DFT-r2SCAN gives Li2PtSi3 (P63/mmc) a calculated E_g^SOC of 0.00 eV.
DFT-r2SCAN gives MgAg4Au4 (I4/mmm) a calculated E_g^SOC of 0.00 eV.
DFT-r2SCAN predicts that Pt5Ge (No. 12) has a calculated E_g^SOC of 0.00 eV.
DFT-HSE06 gives Ga7InSb8 (No. 216) a calculated E_g^SOC of 0.37 eV.
DFT-HSE06 predicts that TiZr4Pb5O15 (No. 8) has a calculated E_g^SOC of 3.75 eV.
DFT-r2SCAN predicts that YCmV2O8 (No. 119) has a calculated E_g^SOC of 1.70 eV.
DFT-r2SCAN predicts that Rh2AuIn2 (P4/mbm) has a calculated E_g^SOC of 0.00 eV.
DFT-r2SCAN gives In2Au8Sb (No. 2) a calculated E_g^SOC of 0.00 eV.
r²SCAN+rVV10 predicts that Ga2SnSb (I-42d) has a calculated E_g^SOC of 0.00 eV.
DFT-r2SCAN gives InPtAu2 (No. 123) a calculated E_g^SOC of 0.00 eV.
r²SCAN+rVV10 gives Pa3NaRb4Te8 (No. 166) a calculated E_g^SOC of 0.26 eV.
DFT-r2SCAN gives Ga3Pt12Nb (No. 123) a calculated E_g^SOC of 0.00 eV.